Computed values

Within DFT-r2SCAN, Cs4(CN)Br3 (Aem2) is found to have a crystal density of 4.13 g/cm³, an energy relative to competing phases of 35 meV per atom and an atomisation energy per atom of 3.60 eV atom⁻¹.
Within DFT-r2SCAN, RuIr3O8 (#71) is found to have a crystal density of 10.55 g/cm³, an energy relative to competing phases of -1 meV per atom, an atomisation energy per atom of 5.22 eV atom⁻¹ and an electronic density of states at the Fermi level N(EF) of 0.42 per eV per atom.
Cu2ZnGe2 (#166) was studied in DFT-r2SCAN, where its crystal density equals 6.82 g/cm³, its energy relative to competing phases equals 35 meV per atom, its atomisation energy per atom equals 3.42 eV atom⁻¹ and its electronic density of states at the Fermi level N(EF) equals 0.14 per eV per atom.
PtSi3 (R-3m) was studied in DFT-r2SCAN, where its crystal density equals 6.43 g/cm³, its energy relative to competing phases equals 66 meV per atom, its atomisation energy per atom equals 5.20 eV atom⁻¹ and its electronic density of states at the Fermi level N(EF) equals 0.21 per eV per atom.
Within DFT-r2SCAN, GaTc3O12 (#146) (non-spin-polarized) is found to have a crystal density of 4.72 g/cm³ and an atomisation energy per atom of 4.84 eV atom⁻¹.
Sr3Al5P (#59) was studied in DFT-r2SCAN, where its crystal density equals 3.12 g/cm³, its energy relative to competing phases equals 25 meV per atom, its atomisation energy per atom equals 3.49 eV atom⁻¹ and its electronic density of states at the Fermi level N(EF) equals 0.17 per eV per atom.
AgAuCF6 (#2) was studied in r2SCAN+rVV10, where its crystal density equals 5.83 g/cm³, its energy relative to competing phases equals 185 meV per atom and its atomisation energy per atom equals 3.63 eV atom⁻¹.
Within DFT-r2SCAN, calcite-type SrCO3 (#167) is found to have a crystal density of 3.40 g/cm³, an energy relative to competing phases of 53 meV per atom and an atomisation energy per atom of 6.00 eV atom⁻¹. As measured, SrCO3 (strontianite, Pnma) has a density of 3.736 g/cm³ (298 K).
ScMoSbO6 (P-1) was studied in r2SCAN+rVV10, where its crystal density equals 5.23 g/cm³, its energy relative to competing phases equals 8 meV per atom and its atomisation energy per atom equals 5.80 eV atom⁻¹.
Gd3Ga5O12 (#164) was studied in DFT-r2SCAN, where its crystal density equals 6.94 g/cm³, its energy relative to competing phases equals 174 meV per atom and its atomisation energy per atom equals 5.61 eV atom⁻¹. In the lab, Gd3Ga5O12 (Ia-3d) shows a density of 7.09 g/cm³.
Within r2SCAN+rVV10, Mn2GeSe5 (#166) is found to have a crystal density of 5.62 g/cm³, an energy relative to competing phases of 36 meV per atom, an atomisation energy per atom of 3.63 eV atom⁻¹ and an electronic density of states at the Fermi level N(EF) of 0.26 per eV per atom.
TiTaMn2Ge2 (#189) was studied in DFT-r2SCAN, where its crystal density equals 8.83 g/cm³, its energy relative to competing phases equals 6 meV per atom, its atomisation energy per atom equals 4.94 eV atom⁻¹ and its electronic density of states at the Fermi level N(EF) equals 0.39 per eV per atom.
Within DFT-r2SCAN, K4MnGa3O8(OH)4 (P-4) is found to have a crystal density of 3.04 g/cm³, an energy relative to competing phases of 53 meV per atom and an atomisation energy per atom of 4.07 eV atom⁻¹.
Ge2BN3Cl2 (#150) (non-spin-polarized) was studied in r2SCAN+rVV10, where its crystal density equals 2.75 g/cm³ and its atomisation energy per atom equals 4.71 eV atom⁻¹.
TiSn2 (#139) was studied in DFT-r2SCAN, where its crystal density equals 6.92 g/cm³, its atomisation energy per atom equals 3.72 eV atom⁻¹ and its electronic density of states at the Fermi level N(EF) equals 0.675 per eV per atom.
CuBi3 (P21/c) was studied in r2SCAN+rVV10, where its crystal density equals 9.76 g/cm³, its energy relative to competing phases equals 30 meV per atom, its atomisation energy per atom equals 2.91 eV atom⁻¹ and its electronic density of states at the Fermi level N(EF) equals 0.18 per eV per atom.
Within r2SCAN+rVV10, NbFeNiAs (Cmcm) is found to have a crystal density of 8.39 g/cm³, an energy relative to competing phases of 90 meV per atom, an atomisation energy per atom of 5.29 eV atom⁻¹ and an electronic density of states at the Fermi level N(EF) of 0.59 per eV per atom.
TaMoCrC (#14) was studied in DFT-r2SCAN, where its crystal density equals 11.30 g/cm³, its energy relative to competing phases equals 393 meV per atom, its atomisation energy per atom equals 6.13 eV atom⁻¹ and its electronic density of states at the Fermi level N(EF) equals 0.62 per eV per atom.
GaAsSe (#6) was studied in DFT-r2SCAN, where its crystal density equals 4.75 g/cm³, its energy relative to competing phases equals 31 meV per atom and its atomisation energy per atom equals 3.21 eV atom⁻¹.
Within DFT-r2SCAN, Ba2CaRuSb3 (#1) is found to have a crystal density of 5.61 g/cm³, an energy relative to competing phases of 79 meV per atom, an atomisation energy per atom of 3.82 eV atom⁻¹ and an electronic density of states at the Fermi level N(EF) of 0.22 per eV per atom.
Cu3InO3 (#52) was studied in r2SCAN+rVV10, where its crystal density equals 6.77 g/cm³, its energy relative to competing phases equals 81 meV per atom and its atomisation energy per atom equals 4.31 eV atom⁻¹.
Within DFT-r2SCAN, BaMg2Te3 (#9) is found to have a crystal density of 4.34 g/cm³, an energy relative to competing phases of 36 meV per atom and an atomisation energy per atom of 3.42 eV atom⁻¹.
VCrGe2 (C2/m) was studied in DFT-r2SCAN, where its crystal density equals 6.48 g/cm³, its energy relative to competing phases equals 82 meV per atom, its atomisation energy per atom equals 4.07 eV atom⁻¹ and its electronic density of states at the Fermi level N(EF) equals 0.28 per eV per atom.
ScW2N5 (#155) was studied in DFT-r2SCAN, where its crystal density equals 6.19 g/cm³, its energy relative to competing phases equals 254 meV per atom and its atomisation energy per atom equals 6.13 eV atom⁻¹.
Within r2SCAN+U, Cu2O(SO4) (#141) is found to have a crystal density of 4.55 g/cm³ and an energy relative to competing phases of 57 meV per atom. In the lab, Cu2O(SO4) (dolerophanite, C2/m) shows a density of 4.171 g/cm³ (298 K, X-ray density, X-ray diffraction).
Ga5BiP4 (#1) was studied in r2SCAN+rVV10, where its crystal density equals 5.26 g/cm³, its energy relative to competing phases equals 41 meV per atom, its atomisation energy per atom equals 3.56 eV atom⁻¹ and its electronic density of states at the Fermi level N(EF) equals 0.08 per eV per atom.
Within DFT-r2SCAN, Mg2NiSn (F-43m) is found to have a crystal density of 5.44 g/cm³, an energy relative to competing phases of 217 meV per atom, an atomisation energy per atom of 2.86 eV atom⁻¹ and an electronic density of states at the Fermi level N(EF) of 0.33 per eV per atom.
Within DFT-r2SCAN, Ca3RuCu2 (#62) is found to have a crystal density of 4.05 g/cm³, an energy relative to competing phases of 38 meV per atom, an atomisation energy per atom of 3.43 eV atom⁻¹ and an electronic density of states at the Fermi level N(EF) of 0.53 per eV per atom.
Within DFT-r2SCAN, Au5Ge3F (C2/m) is found to have a crystal density of 11.84 g/cm³, an energy relative to competing phases of 84 meV per atom, an atomisation energy per atom of 3.57 eV atom⁻¹ and an electronic density of states at the Fermi level N(EF) of 0.29 per eV per atom.
Cs2SrSnI6 (#14) was studied in r2SCAN+rVV10, where its crystal density equals 4.54 g/cm³, its energy relative to competing phases equals 11 meV per atom and its atomisation energy per atom equals 3.05 eV atom⁻¹.
chalcopyrite-ordered GaSb0.5As0.5 was studied in r2SCAN+rVV10, where its crystal density equals 5.51 g/cm³, its energy relative to competing phases equals 17 meV per atom and its atomisation energy per atom equals 3.29 eV atom⁻¹.
Within DFT-r2SCAN, TiO (Pm-3m) is found to have a crystal density of 4.76 g/cm³, an atomisation energy per atom of 6.42 eV atom⁻¹ and an electronic density of states at the Fermi level N(EF) of 0.569 per eV per atom. Experiment gives TiO (phase not stated) a density of 4.888 g/cm³ (298 K) and a cohesive energy of 1238.8 kJ/mol (standard enthalpy of atomisation at 298 K).